DFT results

r²SCAN predicts that WFe2Ni in P4/mmm (at 2.5 GPa) has a lattice parameter a of 3.591 Å, a unit cell dimension c of 3.640 Å, a D_calc of 12.53 g cm⁻³ and a mean nearest-neighbor separation of 2.539 Å.
r²SCAN predicts that ScSbSe in P4/nmm (uniaxial strain ε = +3% along [001]) has a lattice parameter a of 3.839 Å, a unit cell dimension c of 10.14 Å, a D_calc of 5.458 g cm⁻³, a mean nearest-neighbor separation of 2.803 Å, a shortest bond length from Sb to its first coordination sphere of 2.976 Å and a longest Sb–neighbour distance in the first coordination sphere of 3.131 Å.
r2SCAN+D3(BJ) gives skippenite (Bi₂Se₂Te) (under biaxial strain of +0.75% in the (0001) plane) a lattice parameter a of 4.264 Å, a unit cell dimension c of 29.56 Å, a D_calc of 7.528 g cm⁻³, a mean nearest-neighbor separation of 2.948 Å, a shortest bond length from Bi to its first coordination sphere of 2.875 Å and a longest Bi–neighbour distance in the first coordination sphere of 3.239 Å. Experimentally, unstrained Bi2Se2Te (tetradymite structure, R-3m) has a density of 7.94 g/cm³ (from X-ray cell). Experimentally, unstrained Bi2Se2Te (tetradymite-type, R-3m) has a = 4.183, c = 29.137 Å.
r²SCAN gives BiSbV₂O₈ in P2 a lattice parameter a of 5.266 Å, a unit-cell parameter b of 5.636 Å, a unit cell dimension c of 6.563 Å, a D_calc of 4.831 g cm⁻³, a mean nearest-neighbor separation of 1.767 Å and a β (conventional cell) of 98.36 °.
r²SCAN predicts that Ag₂Te in Cmcm (remark: doubtful) has a lattice parameter a of 4.706 Å.
PBEsol predicts that Hg₂Ca in C2/m has a lattice parameter a of 9.796 Å, a unit-cell parameter b of 7.010 Å, a unit cell dimension c of 4.898 Å, a D_calc of 10.05 g cm⁻³, a mean nearest-neighbor separation of 2.989 Å and a Ca–neighbour distance averaged over the 14 closest atoms of 3.354 Å.
rVV10 predicts that GaSe in Cm has a lattice parameter a of 6.661 Å, a unit-cell parameter b of 3.848 Å, a unit cell dimension c of 8.303 Å, a D_calc of 4.817 g cm⁻³, a mean nearest-neighbor separation of 2.496 Å and a Se–neighbour distance averaged over the 3 closest atoms of 2.514 Å. When GaSe (hexagonal (lamellar)) is measured, the density is 5.01 g/cm³.
r²SCAN predicts that Al₂GaIn₃Sb₆ in P4̄m2 has a lattice parameter a of 4.493 Å, a unit cell dimension c of 19.08 Å, a D_calc of 5.169 g cm⁻³ and a mean nearest-neighbor separation of 2.722 Å.